P2_13 CoSi (110)/Pm-3m PrCd (110) interface / r2SCAN+rVV10 / work of separation 2.63 J/m² / shortest distance across 2.64 Å / contact potential 1.61 eV
Pbcn W2C (010)/Pna2_1 BeSiN2 (010) interface / r2SCAN+rVV10 (remark: this method failed a lab check: work of separation) / work of separation 4.01 J/m²
2L-SbPO4 / r2SCAN+rVV10 / work of separation 0.471 J/m² / shear stiffness 47.2 GPa/nm / gap between the layers' outermost nuclei 1.880 Å
P-4m2 InGaAs2 (112) [zincblende (110)]/P-4m2 AlGaAs2 (100) [zincblende (110)] interface, lattice match 3 / r2SCAN+rVV10 / work of separation 1.75 J/m² / shortest distance across 2.43 Å / interface dipole -0.04 eV
Pm-3m ScRh3 (100)/P-3m1 La2O3 (0001) interface / r2SCAN+rVV10 (remark: this method failed a lab check: work of separation) / work of separation 1.61 J/m²
P2_12_12 Pd7Se4 (010)/P6_3/mmc Ru (0001) interface / r2SCAN+rVV10 / work of separation 3.00 J/m² / shortest distance across 2.41 Å / contact potential 0.05 eV
P6_3mc MoN (10-10)/I4/mcm AgAuF4 (100) interface / r2SCAN+rVV10 (remark: this method failed a lab check: work of separation) / work of separation 3.19 J/m²
F-43m ScPdSb(110) on F-43m SiC(110) / r2SCAN+rVV10 / work of separation 2.33 J/m² / shortest distance across 2.21 Å / interface dipole -1.10 eV
Ta(110) on Li3PO4(010) (lithiophosphate structure) / r2SCAN+rVV10 (remark: this method failed its lab check) / work of separation 0.87 J/m² / work of adhesion (at most twice the metal's surface energy) 0.87 J/m² / contact angle 134 degrees
F-43m ZnS (100)/P4_2/nmc HfO2 (100) interface / r2SCAN+rVV10 / work of separation 1.24 J/m² / shortest distance across 1.95 Å / interface dipole 1.09 eV
P2_1/c Pd7Se2 (001)/P6_3/mmc WSe2 (0001) interface / r2SCAN+rVV10 (remark: this method failed a lab check: work of separation) / work of separation 0.82 J/m²
Pa-3 MgSe2 (100)/R-3m RbNdSe2 (10-14) interface / r2SCAN+rVV10 / work of separation 0.61 J/m² / shortest distance across 2.80 Å / interface dipole 1.23 eV
Cmc21 Rb2S3(100) on Pnma BaCu2S2(100) / r2SCAN+rVV10 / work of separation 0.83 J/m² / shortest distance across 2.14 Å / interface dipole -0.46 eV
Fm-3m Rb2S (110)/R-3m SrCN2 (01-12) interface / r2SCAN+rVV10 / work of separation 0.61 J/m² / shortest distance across 2.89 Å / interface dipole -0.54 eV
Re (0001)/TeO2 (101) / r2SCAN+rVV10 (remark: this method failed its lab check) / work of separation 1.48 J/m² / work of adhesion (at most twice the metal's surface energy) 1.48 J/m² / contact angle 123 degrees
Pm-3m AuZn (110)/C2/m Ga2O3 (100) interface / r2SCAN+rVV10 (remark: this method failed a lab check: work of separation) / work of separation 0.72 J/m²